DFT results

Q: What does r2SCAN on HSE06 geometries give for C on O's site next to N on O's site in monoclinic HfO2 (P21/c) (charge 0, spin 1/2, on the O site with 4 Hf at a mean 2.20 Å and the O site with 3 Hf at a mean 2.08 Å, about C1 symmetry, nucleus: Hf with 6 O at 2.02 to 2.36 Å and 1 C at 2.31 Å, 2.31 Å from the atom with the most spin) (remark: this charge is never the stable one; the isotropic part lacks core polarization)?
A: The ¹⁷⁷Hf Fermi contact hyperfine interaction is -35.3 MHz and the b(¹⁷⁷Hf) in A∥ = a + 2b is 1.85 MHz.

Task: estimate the r2SCAN on HSE06 geometries result for a vacancy of O next to a vacancy of Si in HfSiO4 (I41/amd) (charge -1, spin 1/2, about C1 symmetry, nucleus: Hf with 8 O at 2.05 to 2.27 Å, 2.05 Å from the atom with the most spin) (remark: this charge is never the stable one; the isotropic part lacks core polarization).
Answer: ¹⁷⁷Hf Fermi contact hyperfine interaction -8.31 MHz and b(¹⁷⁷Hf) in A∥ = a + 2b 2.70 MHz

Q: What does DD-PBE0 on HSE06 geometries give for the La(Hf) defect in ordered Hf0.5Zr0.5O2 (Pc) (polar orthorhombic phase, Hf and Zr in alternate (001) planes, charge +1, spin 1, about C1 symmetry, nucleus: Hf with 7 O at 2.02 to 2.25 Å, 7.2 Å from the atom with the most spin) (remark: a lower, rearranged state exists; the defect's images may have set the spin's place; the isotropic part lacks core polarization)?
A: The ¹⁷⁷Hf Fermi contact hyperfine interaction is -11.8 MHz and the b(¹⁷⁷Hf) in A∥ = a + 2b is -0.43 MHz.

Q: What does PBEsol on HSE06 geometries give for the Hf(i) defect in silicon (charge +2, spin 1, about C3v symmetry, nucleus: Hf with 10 Si at 2.52 to 2.85 Å, part of the defect and with the most spin) (remark: hardly checked against measurements for such a metal; the ground state is unsure; the orbital term is left out, and may be large; the isotropic part lacks core polarization)?
A: The ¹⁷⁷Hf Fermi contact hyperfine interaction is -0.49 MHz and the b(¹⁷⁷Hf) in A∥ = a + 2b is -1.42 MHz.

Task: estimate the DD-PBE0 on HSE06 geometries result for Hf on In's site next to a vacancy of Ga in InGaZnO4 (P2/m) (Ga and Zn ordered in rows, charge -1, spin 1/2, on the In site with 6 O at a mean 2.19 Å, about C1 symmetry, nucleus: Hf with 7 O at 1.97 to 2.41 Å, part of the defect, 4.5 Å from the atom with the most spin) (remark: the isotropic part lacks core polarization).
Answer: ¹⁷⁷Hf Fermi contact hyperfine interaction -0.26 MHz and b(¹⁷⁷Hf) in A∥ = a + 2b 0.05 MHz

Q: What does DD-PBE0 on HSE06 geometries give for the Hf(Si)–V(O) center in α-quartz silica (charge -1, spin 1/2, about C1 symmetry, nucleus: Hf with 3 O at 1.96 to 1.97 Å and 1 Si at 2.62 Å, part of the defect and with the most spin) (remark: hardly checked against measurements for such a metal; a lower, rearranged state exists; the orbital term is left out, and may be large; the isotropic part lacks core polarization)?
A: The ¹⁷⁷Hf Fermi contact hyperfine interaction is 21.5 MHz and the b(¹⁷⁷Hf) in A∥ = a + 2b is 19.8 MHz.